Computed values

(101) surface of α-cristobalite SiO2 with 4.9 Q³ silanols/nm², band of the torsion of OH bonded to Si (one mode per cell) at the reacting site after the step O-H* + SiMe2(NMe2)2 → O-SiMe2(NMe2)* + HNMe2, cell area 1.6 nm²; r2SCAN+rVV10 (remark: the product may have lower forms); participation of the named motion in the band: 76 %
2×1-reconstructed (100) face of silicon with one hydrogen atom chemisorbed on every dimer atom, band of the bend of CH bonded to two C and Hf (mixed with the C-C stretch of CH bonded to two C and Hf; the 4th highest in wavenumber of 6 such; 2 modes per cell) at the reacting site after the step Si-H* + HfCp(NMe2)3 → Si-Hf(C5H5)(NMe2)2* + HNMe2, cell area 1.2 nm²; r2SCAN+rVV10 (remark: the product may have lower forms); participation of the named motion in the band: 58 %
surface-hydroxylated α-Al2O3(0001) with bridge-bonded OH at an areal density of 15.3 nm⁻², band of the bend of OH bonded to two Al (mixed with the rock of CH3 bonded to Si; the 3rd highest in wavenumber of 3 such; 2 modes per cell) at the reacting site after the step O-H* + SiMe3Cl → O-SiMe3* + HCl, cell area 1.4 nm²; r2SCAN+rVV10 (remark: the product may have lower forms); participation of the named motion in the band: 62 %